Simulation summary

We ran SevenNet-0 (machine-learned potential) on TiTaNbIr (F$\bar{4}$3m) and found that its cell volume per atom is 16.5 A^3/atom.
When Ba2CaPbSe4 (P2/m) is calculated with r2SCAN+rVV10 (remark: doubtful), the CBM effective mass is 0.45 mₑ.
We ran PBEsol on In$_7$P$_6$As (R3m) (remark: without LO-TO splitting) and found that its highest Γ-point phonon frequency is 329 cm-1.
We ran rev-vdW-DF2 on Ga4Se3S (P63mc) and found that its calculated band-gap energy is 0.93 eV.
When Pb2SnSTeSe (C2) is calculated with HSE12, the calculated band-gap energy is 0.68 eV.
We ran PBEsol on YLi5F8 (I-4m2) and found that its ΔH$_f$ is -3.25 eV atom⁻¹.
We ran PBEsol on Zr$_8$Co$_2$CuNi (P422) and found that its cell volume per atom is 17.8 A^3/atom.
When MgHfGa2 (P4/mmm) is calculated with HSE06, the N(E) within ~0.2 eV of E$_F$ is 0.289 states/eV per atom and the Fermi velocity averaged over the Fermi surface is 7.904 10⁵ m/s.
We ran EAM (force field) on Ti$_5$Ni$_3$ (P4/mmm) and found that its Voigt–Reuss–Hill shear modulus is 38.25 GPa, its Young's modulus (Voigt–Reuss–Hill average) is 103.6 GPa, its c$_{11}$ is 139.0 GPa, its c$_{12}$ is 106.6 GPa, its c$_{13}$ is 113.0 GPa and its c$_{33}$ is 128.4 GPa.
When HfZnNi (I4mm) is calculated with PET-OMat-S (machine-learned potential), the ΔH$_f$ is -0.29 eV atom⁻¹.
We ran PBEsol on IrB$_4$ (R$\bar{3}$m) (cell parameters taken from NiB$_4$) and found that its calculated band-gap energy is 0.00 eV.
When Lu$_2$HfO$_5$ (C2/c) is calculated with SevenNet-l3i5 (machine-learned potential), the Voigt–Reuss–Hill shear modulus is 65.37 GPa, the Young's modulus (Voigt–Reuss–Hill average) is 172.4 GPa, the Poisson's ratio (Voigt–Reuss–Hill average) is 0.319, the speed of sound (longitudinal, polycrystalline) is 5.160 km/s, the v$_t$ (polycrystal) is 2.662 km/s and the Debye temperature Θ$_D$ from the average sound velocity is 370.9 K.
When A15 Nb$_3$Te is calculated with vdW-DF3-opt1, the N(E) within ~0.4 eV of E$_F$ is 0.541 states/eV per atom.
When LiYS$_2$ (I4$_1$/amd) is calculated with PBEsol, the static relative permittivity is 20.3.
When NH$_4$At (Imm2) (+2% biaxial strain parallel to (001)) is calculated with r2SCAN, the strain energy per atom is 0.794 meV/atom and the mean biaxial stress (tension positive) is 0.352 GPa.
We ran r2SCAN on Ga$_4$Te$_3$Se$_3$ (P1) (at p = 8 GPa) and found that its calculated smallest valence-to-conduction band gap at the same k-point is 1.310 eV.